* orthorhombic strontium calcium copper oxide (SrCaCuO₃) in No. 44: r2SCAN meta-GGA maximum local magnetic moment 0.46 μB, net magnetization 0.00 T, energy of the lowest non-ferromagnetic order relative to the ferromagnetic state -78 meV per magnetic atom